Computed values

r2SCAN gives Pt5Pd2Co (space group Fmmm, no. 69) a net magnetization of 0.42 T and a spin polarization of the density of states at the Fermi level of -26 %.